Calculated properties

formula; space group; system; functional; remark; result
InAlO3; Pnma; absolute temperature 600 K; r2SCAN; -; "percentage ratio of third-order to harmonic forces under classical thermal sampling 17; percentage contribution of four-phonon processes to the scattering of heat-carrying phonons 13; coherence contribution to lattice thermal conductivity in percent 23"
Al5O3N3; Pmm2; -; r2SCAN; -; "largest longitudinal component of the piezoelectric stress tensor in any direction 0.69 C m⁻²; longitudinal d_max 5.1 pC/N; largest shear piezoelectric strain coefficient 10.8 pC/N; hydrostatic d coefficient magnitude 1.0 pC/N; largest longitudinal piezoelectric voltage constant 87.9 mV m/N; largest squared electromechanical coupling coefficient for thickness vibration 3.9 %"
strontium titanate (SrTiO3); P4mm; hole carriers; HSE06+SOC; -; "thermopower at 600 K for a doping level of 1e+18 cm⁻³ 786 uV/K; thermopower at 600 K for a doping level of 1e+19 cm⁻³ 588 uV/K; thermopower at 600 K for a doping level of 1e+20 cm⁻³ 391 uV/K; thermopower at 600 K for a doping level of 1e+21 cm⁻³ 204 uV/K"
Bi6MoO12; R-3; hole carriers; r2SCAN+SOC; -; "peak τ-scaled power factor σS²/τ at room temperature 9.0 ×10¹⁰ W/(m K² s); peak τ-scaled power factor σS²/τ at 600 K 22 ×10¹⁰ W/(m K² s); peak τ-scaled power factor σS²/τ at 900 K 28 ×10¹⁰ W/(m K² s)"
AlHf4N3; P63/mmc; 1s core orbital of nitrogen, reference: TiN, in space group 225; r2SCAN; -; "core-level binding energy referenced to the Fermi level 398.06 eV; ΔBE 0.89 eV; initial-state contribution to the binding energy shift 0.71 eV; relaxation contribution to the binding energy shift 0.18 eV"
Tl2TiO3; Pnma; n-type conduction; HSE06+SOC; -; "peak τ-scaled power factor σS²/τ at room temperature 6.1 ×10¹⁰ W/(m K² s); peak τ-scaled power factor σS²/τ at 600 K 19 ×10¹⁰ W/(m K² s); peak τ-scaled power factor σS²/τ at 900 K 34 ×10¹⁰ W/(m K² s)"
half-Heusler TmNiBi; -; -; r2SCAN; may be too low, without LO-TO splitting; maximum phonon wavenumber 185 cm⁻¹
Fe2AlB2 MAB phase; -; -; r2SCAN; -; "thermal pressure coefficient along the a axis at room temperature 4.8 MPa/K; b-axis thermal pressure coefficient at room temperature 4.6 MPa/K; ∂Pc/∂T at constant strain at room temperature 4.9 MPa/K"
monoclinic hafnium molybdate; C2/c; -; r2SCAN; -; "dν/dP of the highest-wavenumber mode -0.5 cm-1/GPa; mode Grüneisen parameter of the highest-frequency phonon -0.05; incompressibility 98 GPa"
iron(III) selenide (Fe2Se3); C2/m; -; r2SCAN; may be too low, without LO-TO splitting; maximum phonon wavenumber 235 cm⁻¹
YGaO3; P63/mmc; -; r2SCAN; "has imaginary modes; without LO-TO splitting"; maximum zone-center phonon frequency (no LO-TO splitting) 733 cm⁻¹
Ba3Te4O11; P-1; hole carriers; r2SCAN+SOC; The holes are so heavy that they may hop rather than move in bands, which the calculation assumes; "peak τ-scaled power factor σS²/τ at room temperature 3.3 ×10¹⁰ W/(m K² s); peak τ-scaled power factor σS²/τ at 600 K 3.4 ×10¹⁰ W/(m K² s); peak τ-scaled power factor σS²/τ at 900 K 3.1 ×10¹⁰ W/(m K² s)"